We ran r2SCAN on Cd substituting for Ag in Ca4AuAg2 (R-3m) (1 in 8) and found that its N(E) within ~0.4 eV of E_F is 0.666 states/eV per atom.
When SnPtLu(10-10) (P-62m) (19.1 Å film) is calculated with vdW-DF2, the N(E) within ~0.2 eV of E_F is 0.484 states/eV per atom.
We ran r2SCAN on an Ag dopant on an Al site in CsCl-type AlNi (1 in 16) and found that its lattice constant a is 2.874 Å, its average distance from the impurity site to the 8 nearest atoms is 2.586 Å and its relative change in volume per atom is 1.190 %.
When Pt2W(010) (Immm) (7.9 Å film) is calculated with PBEsol, the N(E) within ~0.2 eV of E_F is 0.920 states/eV per atom.
We ran optB86b-vdW on a sheet of CdBr2 (R-3m) (3 layers) and found that its CBM depth below vacuum is 4.45 eV.
We ran vdW-DF-cx on a sheet of WFeO4Cl (P4/nmm) (1 layer) (remark: not the ground state) and found that its electron effective mass is 1.33 m0.
We ran r2SCAN on a Cd dopant on a Ta site in 2H-TaS2 (1 in 8) (remark: doubtful: the cells may differ in a second way, such as a distortion that only some of them made, so their differences needn't come from the stated change) and found that its N(E) within ~0.4 eV of E_F is 0.521 states/eV per atom.
We ran r²SCAN+rVV10 on Al5Ni4Rh(110) (P4/mmm) (6.1 Å film) and found that its E_vac − E_F is 4.88 eV.
We ran PBEsol on a neutral Nb vacancy in HfTa4Nb2C7 (P-1) (28-atom cell) and found that its N(E) within ~0.4 eV of E_F is 0.264 states/eV per atom.
When Bi2HgSn2(001) (P-1) (5.7 Å film) is calculated with LDA, the surface energy γ is 0.67 J/m2.
We ran r2SCAN on CrMo8W2(100) (C2/m) (15.3 Å film) and found that its calculated band-gap energy is 0.00 eV.
We ran PBEsol on GdZnAsO (P4/nmm) and found that its largest single-site spin moment (m_max) is 6.833 Bohr magnetons.
We ran r²SCAN+rVV10 on a neutral C vacancy in Ti3SnC (Cmcm) (30-atom cell) and found that its N(E) within ~0.4 eV of E_F is 0.742 states/eV per atom.
We ran r2SCAN on W3VN4(100) (Imm2) (5.7 Å film) and found that its N(E) within ~0.2 eV of E_F is 0.515 states/eV per atom.
When GaIrTiCa (F-43m) is calculated with TM, the orientationally averaged effective hole mass (harmonic average) is 1.078 m0.
We ran vdW-DF-cx on PtTi2Zr3 (Cmmm) (remark: doubtful: it includes the strain energy of another functional's geometry) and found that its ΔE_mix vs. Cmmm Ti5Pt and Cmmm Zr5Pt is 16.20 meV atom⁻¹.
When a neutral interstitial H atom in Ga2IrBa (P6_3/mmc) (32-atom cell, from the pure elements) is calculated with r²SCAN+SOC, the formation energy E_f is -0.54 eV.
When a neutral Se-on-Pd antisite in Pd2Se3 (R-3c) (30-atom cell) is calculated with OFR2, the N(E) within ~0.4 eV of E_F is 0.518 states/eV per atom.
When Ca2SiGeO6 (Fm-3m) is calculated with MACE-MPA-0 (machine-learned potential) (remark: doubtful: the cell and its end members may not have kept one structure), the ΔE_mix vs. Pm-3m CaSiO3 and Pm-3m CaGeO3 is 3.833 meV atom⁻¹.
When SnGe3(110) (I-42d) (6.3 Å film, hydrogen-capped) is calculated with r2SCAN, the nucleus-to-nucleus film thickness excluding hydrogen atoms is 4.262 Å and the shortest distance between non-H atoms is 2.433 Å.
We ran PBEsol on a Mn dopant on a Ta site in WTaTi (P3m1) (1 in 9) and found that its energy of substitution is -0.01 eV.
When Cd2MgO3(010) (Cc) (10.4 Å film) is calculated with r²SCAN+rVV10, the CBM depth below vacuum is 4.42 eV.
When AlMnSi(001) (P4/nmm) (11.4 Å film) is calculated with PBEsol, the E_vac − E_F is 4.67 eV.
We ran r2SCAN on a Zr dopant on a vanadium site in V2CrS4 (P-1) (1 in 8) (remark: doubtful) and found that its N(E) within ~0.4 eV of E_F is 0.364 states/eV per atom, its spin polarization near E_F is 0.80 %, its net spin magnetisation per cell is 4.649 Bohr magnetons and its largest single-site spin moment (m_max) is 2.871 Bohr magnetons.